Computed values

ZnHfSe3 (Cmc21); HSE06+D3; theoretical E_g 1.47 eV
NiPtP4 (P2_1/c); r2SCAN+rVV10; mean atomic volume 14.5 A^3/atom